Computed values

With DFT-r2SCAN, we obtain for the (Vac_Ge + N_Ge) complex in diamond-cubic Ge (No. 227) (trigonal C_3v center with net charge -3, cell parameters taken from experiment) a N–Ge separation averaged over 3 neighbours of the defect's nitrogen atom (64-site supercell, single-k-point sampling) of 1.964 Å and a net μ_spin of 0 Bohr magnetons.